Calculated properties

Calculations on the (10-12) surface of Cr2GaN MAX phase with DFT-r2SCAN yield a WF of 4.0 eV. Calculations on InNbO3 in R-3 with DFT-HSE06 yield a calculated smallest direct band-gap energy Eg,dir of 1.67 eV.